UppASD on a fit to orders in HSE06 run on orthorhombic BaLaFeMoO6 [Amm2], couplings: orders-hse06, transition: Néel, kelvin: 300 finished: frequency at the top of the magnon spectrum at room temperature = 33.2 THz, highest-energy magnon linewidth at room temperature = 2.0 THz, Néel temperature used in the spin-dynamics simulation = 596 K
UppASD on a fit to orders in HSE06 run on trigonal Fe2TcO5 [P-3c1], couplings: orders-hse06, transition: Néel, kelvin: 300 finished: frequency at the top of the magnon spectrum at room temperature = 68.4 THz, highest-energy magnon linewidth at room temperature = 6.1 THz, Néel temperature used in the spin-dynamics simulation = 908 K
UppASD on a fit to orders in HSE06 run on RbAgFeF6 [I-4m2], couplings: orders-hse06, transition: Néel, kelvin: 300 finished: frequency at the top of the magnon spectrum at room temperature = 65.2 THz, highest-energy magnon linewidth at room temperature = 6.4 THz, Néel temperature used in the spin-dynamics simulation = 598 K
UppASD on a fit to orders in HSE06 run on FeOsO4 [I41md], couplings: orders-hse06, transition: Néel, kelvin: 300 finished: frequency at the top of the magnon spectrum at room temperature = 44.5 THz, Néel temperature used in the spin-dynamics simulation = 1052 K
UppASD on a fit to orders in HSE06 run on tetragonal MgOs2O6 [P4_2/mnm], couplings: orders-hse06, transition: Néel, kelvin: 300 finished: frequency at the top of the magnon spectrum at room temperature = 51.3 THz, Néel temperature used in the spin-dynamics simulation = 1403 K